DFT results

r²SCAN shifted to the HSE06 gap predicts that NaNp2F7 (C2/m) has a long-wavelength refractive index of 1.57, a high-frequency dielectric constant of 2.46, an index of refraction at 589 nm of 1.59, a static electronic birefringence of 0.044, a 589 nm birefringence of 0.053 and an Abbe value of 34.
r²SCAN shifted to the HSE06 gap predicts that Na2SrZn2S4 (C2/m) has a long-wavelength refractive index of 2.06, a high-frequency dielectric constant of 4.22, an index of refraction at 589 nm of 2.13, a static electronic birefringence of 0.088, a 589 nm birefringence of 0.098 and an Abbe value of 18.
r²SCAN+U shifted to the HSE06 gap predicts that Li3Co9O16 (P1) has a long-wavelength refractive index of 2.57, a high-frequency dielectric constant of 6.61, an index of refraction at 589 nm of 3.11, a static electronic birefringence of 0.133, a 589 nm birefringence of 0.495 and an absorption threshold for vertical transitions at α = 1 μm⁻¹ of 2.00 eV.
r²SCAN+rVV10 shifted to the HSE06 gap gives BeSnF4 (P21/m) a long-wavelength refractive index of 1.63, a high-frequency dielectric constant of 2.64, an index of refraction at 589 nm of 1.65, a static electronic birefringence of 0.047, a 589 nm birefringence of 0.054 and an Abbe value of 34.